## V_O + F near the interface of a-ZrO<sub>2</sub> on a-Al<sub>2</sub>O<sub>3</sub>, d<sub>int</sub> = 1.8 Å (in a-ZrO<sub>2</sub>, from interface #1)
HISS results
remark: one site in one model; shallow levels aren't counted
stable charge state q for any E<sub>F</sub> in the a-ZrO<sub>2</sub> gap: 1 e